{"formula": "amorphous HfO₂ with 6.7 F/nm²", "case": "ligand transfer F* + B(CH3)3 → CH3* + BF(CH3)2, which hands CH3 to a top Hf atom (originally bonded to 5 F and 1 O), 1.19 nm² slab cell", "xc": "r2SCAN+rVV10", "remark": "this method missed its lab check on barriers; a lower path may exist; one patch of a glass that a learned potential made; the surface is metastable, as it has a lower form", "intrinsic activation energy (relative to the adsorbed reactant) [eV]": 1.01, "apparent activation barrier relative to the separated reactants [eV]": 0.31, "activation energy of the reverse reaction, measured from the adsorbed products [eV]": 0.12, "max_(i<j) (E_j − E_i) along the reaction path, including desorption [eV]": 1.40}
{"formula": "amorphous SiO2 with 4.1 OH per nm²", "case": "band of the bend of OH bonded to Si (mixed with the antisymmetric Si-O stretch of OH bonded to Si; the 3rd highest in wavenumber of 3 such; one mode per cell) at the reacting site before the step O-H* + (O)2Hf(C5H5)(NMe2)* → (O)3Hf(C5H5)* + HNMe2 (earlier: HfCp(NMe2)3 binds at O-H and loses NMe2 as HNMe2, then the grafted group loses NMe2 as HNMe2 to another O-H), 1.5 nm² cell", "xc": "rev-vdW-DF2", "remark": "not checked against measurements; one small patch, and a learned potential made the glass", "IR band intensity per simulation cell (electric field along the surface normal) [km/mol]": 10}